First-principles data

WC predicts that V3Ru(001) surface (Cmcm) (4.2 Å slab) (remark: doubtful: it includes the strain energy of another functional's geometry) has a surface energy of 3.1 J/m2.
B3PW91 predicts that a neutral Pd vacancy in PdFeCl4 (I-4) (calculated in a cell of 24 atoms) has a calculated widest gap near the Fermi level of 0.764 eV, a calculated gap between filled and empty levels of 0.764 eV, a net spin moment of the cell of 18 μB and a largest spin moment on one atom of 3.876 μB.
HSE06 gives the (11-20) surface of CoPtNi3 (R3m) (3.9 Å film) a work function of 4.5 eV.
HSE06 gives BeHgZn2S4(11-20) surface (R3m) (3.8 Å slab) a mean distance to the nearest neighbour of 2.196 Å, a distance between the film's outermost nuclei of 2.702 Å and a shortest distance between two atoms of 2.002 Å.
HISS predicts that ZrPtNi2Pd2 (Imm2) has a volume of 14 Å³/atom.
vdW-DF2 gives Cr2TiW2N5 (P3m1) a density of states within about 0.4 eV of the Fermi level of 0.683 states/eV per atom.
PBEsol gives β-RbCrCl3(110) surface (C2/m) (12.0 Å slab) (remark: not the ground state) an ionization energy of 3.3 eV.
r²SCAN predicts that K2NaCrF6 (Fm-3m) has a largest spin moment on one atom of 2.539 μB.
SevenNet-0 (machine-learned potential) predicts that neutral interstitial F in Mg3CdZn2O6 (C222) (24-atom supercell, referenced to the pure elements) has a formation energy of -0.8 eV.
r²SCAN predicts that Sb substituting for Bi (site 1 of 2) in SiBi4Te7 (P-3m1) (1 in 16) (remark: doubtful: it includes the strain energy of another functional's geometry) has a substitution energy of 0.3 eV.
PET-OMat-S (machine-learned potential) predicts that a neutral W vacancy (site 3 of 3) in TaW7 (P-4m2) (supercell size: 32 atoms, chemical potential limit: W-rich) has a formation energy of 3.5 eV.
r²SCAN predicts that YPd2Sn (P63/mmc) has a density of states within about 0.2 eV of the Fermi level of 0.453 states/eV per atom.
PET-OMAD-S (machine-learned potential) predicts that Hf8Sn (I4/mmm) has a formation energy of -0.1 eV/atom.
LDA predicts that Cu4ZnHgGe2S2Se6 (Cm) (remark: doubtful: it includes the strain energy of another functional's geometry) has a formation energy of -0.3 eV/atom.
DD-r2SCANH predicts that a neutral Cl vacancy (site 5 of 5) in La2Cl5At (Pm) (calculated in a cell of 32 atoms) has a calculated widest gap near the Fermi level of 3.295 eV, a calculated gap between filled and empty levels of 1.790 eV, a net spin moment of the cell of 1 μB and a largest spin moment on one atom of 0.143 μB.
r2SCAN+D3(BJ) predicts that a Pd-for-Nb substitution in 2H-NbS2 (1 out of 8) (remark: doubtful: the cells may differ in a second way, such as a distortion that only some of them made, so their differences needn't come from the stated change) has a density of states within about 0.4 eV of the Fermi level of 0.461 states/eV per atom.